DFT results

r2SCAN meta-GGA gives orthorhombic Ru₂Ge (space group Pnma, no. 62) a width of the hyperbolic frequency range of 0.00 eV and an average interband contribution to Im(ε) in the 800–2500 nm range of 51.
r2SCAN meta-GGA gives hexagonal AlCuPdMg₃Y₃ (space group P6̄, no. 174) a width of the hyperbolic frequency range of 0.00 eV and an average interband contribution to Im(ε) in the 800–2500 nm range of 38.